Within r2SCAN+rVV10, tetrakis(dimethylamido)hafnium adsorbed on a full inhibitor layer of trimethoxy(propyl)silane (bound by Si(nPr)(OMe)3 → SiC5H13O2* + CH3O*; 1.3 per nm²), less one molecule per cell, on bare C54 TiSi2(001) surface (slab cell with a surface area of 1.57 nm²) (remark: the slab has a lower form) is found to have a nearest-neighbor distance from the molecule's Hf to surface Si of 2.76 angstrom, a nearest-neighbor distance from the molecule's N to surface Ti of 2.12 angstrom, a height of the precursor Hf atom above the topmost heavy atom of the undisturbed layer of -1.3 angstrom and a net Bader charge of the adsorbed molecule of -0.36 e.